First-principles data

1. melt-quenched amorphous InGaZnO4 (quench rate 3 K/ps), O atom (bonded to 3 In and 1 Zn at 2.01 to 2.18 Å), non-defective cell, melt-quench realization 1: r2SCAN with semicore states (remark: such values missed their lab check; a learned potential made the glass) quadrupole coupling C_Q of ¹⁷O -2.27 MHz